V5TiO8 (Cm)
functional: r²SCAN+U
bulk modulus B0: 193 GPa

Sn4Pd2Ni (R-3m)
functional: DFT-r2SCAN
bulk modulus B0: 106 GPa

Ag3Li (P6_3/mmc)
functional: DFT-r2SCAN
bulk modulus B0: 75 GPa

BeB2S4 (I-42m)
functional: DFT-r2SCAN
bulk modulus B0: 101 GPa

SnBaTl2Te4 (I-42m)
functional: r²SCAN+rVV10
bulk modulus B0: 25 GPa

Nb19Ge5 (Pmmm)
functional: DFT-r2SCAN
bulk modulus B0: 180 GPa

Pt4TiZr2Hf (Pm)
functional: DFT-r2SCAN
bulk modulus B0: 183 GPa

NbTi3Hg3AgO12 (R-3)
functional: DFT-r2SCAN
bulk modulus B0: 158 GPa

AuLa2Si3 (P-6m2)
functional: DFT-r2SCAN
bulk modulus B0: 90 GPa

WTa2C3 (P6_3/mmc)
functional: DFT-r2SCAN
bulk modulus B0: 355 GPa

AlLiGe2Si5As2 (P3m1)
functional: DFT-r2SCAN
bulk modulus B0: 62 GPa

GaCuPb2O4 (P2_1/c)
functional: r²SCAN+U
bulk modulus B0: 49 GPa

ordered Ga0.6Al1.4Se3 (Cc)
functional: DFT-r2SCAN
bulk modulus B0: 35 GPa

NaY3Se4 (I4/mmm)
functional: DFT-r2SCAN
bulk modulus B0: 70 GPa

Zn2SiS2 (Imm2)
functional: DFT-r2SCAN
bulk modulus B0: 75 GPa

ordered PaSn2.5Ge0.5 (P4/mmm)
functional: DFT-r2SCAN
bulk modulus B0: 87 GPa

ScAlSe3 (R3m)
functional: r²SCAN+rVV10
bulk modulus B0: 39 GPa

SbB3O6 (C2)
functional: DFT-r2SCAN
bulk modulus B0: 59 GPa

GaKSb4 (Pnma)
functional: r²SCAN+rVV10
bulk modulus B0: 26 GPa

InSbSe (Pnma)
functional: r²SCAN+rVV10
bulk modulus B0: 29 GPa

V2CdO4 (I4_1/a)
functional: r²SCAN+U
bulk modulus B0: 174 GPa

TiLi2O3 (Cmc2_1)
functional: r²SCAN+U
bulk modulus B0: 70 GPa

BiHf2N (P6_3/mmc)
functional: DFT-r2SCAN
bulk modulus B0: 148 GPa

Cd2Pt5Ti (P4/mmm)
functional: DFT-r2SCAN
bulk modulus B0: 196 GPa